Simulation summary

1. In5N4P in R3m, -1.5% uniaxial strain along [0001]: PBEsol (remark: without LO-TO splitting) highest optical phonon frequency at Γ 562 1/cm
2. AgTiF6 in P-1, +1.5% biaxial strain in the (001) plane, other dimensions held: BLYP largest local magnetic moment (spin contribution) 0.604 μB
3. AlAgMg4 in I422: r2SCAN ρ × λ parallel to the c axis 13.94 10⁻¹⁶ Ω m²
4. Zr2TaRu6In3 in Cmmm: HSE06 heat of formation -0.58 eV atom⁻¹